DFT results

crystal  symmetry  method  electric field gradient (EFG) V_zz at tungsten nuclei [×10²¹ V/m²]  EFG asymmetry parameter η at the W site  electric field gradient (EFG) V_zz at cobalt nuclei [×10²¹ V/m²]  EFG asymmetry parameter η at the Co site  modulus of the cobalt nuclear quadrupole coupling e²Qq/h [MHz]  frequency of the uppermost Co NQR line [MHz]
NiCo₂W  I4/mmm  r2SCAN  2.90  0.00  0.60  0.00  6.08  1.30